DFT results

PBE+D3(BJ) run on ordered WS0.5Se1.5 [P3m1], neutral Se-on-W antisite defect (Se_W) (next to 6 Se), simulation box of 24 atoms finished: mean outward shift of the defect site's first shell of neighbours = 0.083 Å, largest shift of a host atom = 0.164 Å